Simulation summary

1. surface-bound SiCl₂ on silicon-terminated C54-TiSi₂(111): rev-vdW-DF2 shortest bond from adsorbate Si to surface Ti 2.49 Å, shortest bond from adsorbate Si to surface Si 2.55 Å, Cl-Si bond length within the adsorbate 2.10 Å
2. SiH₄ adsorbed at the bare TiN(111) surface terminated by Ti atoms, coverage 1.08 per nm², reacted: split into SiH2 (on Ti) and 2 × H (on Ti), 2 Si-H bonds opened: vdW-DF2 (remark: the program warned about an electronic state; may include a change of the slab's magnetic state) shortest bond from adsorbate Si to surface Ti 2.51 Å
3. Si/Ti-terminated Ti₅Si₃(0001) with adsorbed Si₃H₈: rev-vdW-DF2 (remark: the program warned about an electronic state) shortest bond from adsorbate Si to surface Ti 2.56 Å, shortest bond from adsorbate H to surface Ti 1.85 Å, longest Si-H bond length within the adsorbate 1.68 Å, longest Si-Si bond length within the adsorbate 2.38 Å
4. SiH2Br adsorbed on Si-terminated TiSi(210) (axes b < c < a): rev-vdW-DF2 shortest bond from adsorbate Si to surface Ti 2.49 Å, shortest bond from adsorbate Si to surface Si 2.80 Å, shortest bond from adsorbate H to surface Ti 2.00 Å, shortest bond from adsorbate Br to surface Ti 2.68 Å, longest Si-H bond length within the adsorbate 1.60 Å, Si-Br bond length within the adsorbate 2.51 Å